crystal, system, functional, remark, migration barrier of the pair of substitutional Cu and a vacancy on Rh sites (along [-101]) [eV], migration barrier of the pair of substitutional Cu and a vacancy on Rh sites (along [1-21]) [eV], migration barrier of the Cu interstitial or interstitialcy (along [-101]) [eV], migration barrier of the Cu interstitial or interstitialcy (along [1-21]) [eV]
Cu diffusion along the coincidence interface of Rh(111) with O-terminated α-quartz SiO₂(0001), "matched at 13:4 surface cells, rotated by 13.9°, SiO2 strained by -1.5% and -1.5%", RPBE, the same calculation in r2SCAN missed its lab check; an idealized interface, 1.96, 1.96, 1.00, 1.00